Calculated properties

LDA on r2SCAN+rVV10 geometries gives an unsupported (101) thin film of I41/amd anatase TiO2 with a thickness of 6 metal-atom layers (2×1 cell with bare faces: 1 Si substituted for Ti, 39 Å² cell, dopant layer = outermost cation layer) (remark: not checked against measurements) a solution energy (taking up α-cristobalite and giving off rutile TiO2) of 0.752 eV per Si and a change on doping in the vacuum-level step (face near the dopants minus far face) of 0.17 eV. LDA on r2SCAN+rVV10 geometries predicts that a freestanding (111)-oriented HfO2 thin film 6 cation layers thick, cut from the ferroelectric orthorhombic Pca2_1 phase (polar c axis, 1×2 cell, 2 OH⁻ on the P+ face, 2 H⁺ on the P− face and 1 Si_Hf per 90 Å², Si in the P+ surface cation layer) (remark: not checked against measurements) has a solution energy (taking up α-cristobalite and giving off monoclinic HfO2) of 0.168 eV per Si. r2SCAN on r2SCAN+rVV10 geometries gives a free-standing (100) film of 6 cation layers cut from β (C2/m) Ga2O3 (indexed on a 12.2 × 3.0 × 5.8 Å cell, 2×1 cell, bare, doped with 1 Si for Ga and 1 N for O per 35 Å² cell, dopants in the outermost cation layer) (remark: not checked against measurements) a solution energy (taking up α-cristobalite and NH3 and giving off β-Ga2O3 and H2O) of 2.364 eV per Si and a change on doping in the vacuum-level step (face near the dopants minus far face) of 0.61 eV. r2SCAN+rVV10 predicts that a free-standing (101) slab of tetragonal (P42/nmc) Hf0.5Zr0.5O2 with 6 cation layers (indexed on a 3.6 × 3.6 × 5.2 Å cell, Hf and Zr in alternate planes, 1×2 cell, bare, doped with 1 Si for Hf per 90 Å² cell, dopants in the middle layers) (remark: not checked against measurements) has a solution energy (taking up α-cristobalite and giving off monoclinic HfO2) of 0.680 eV per Si.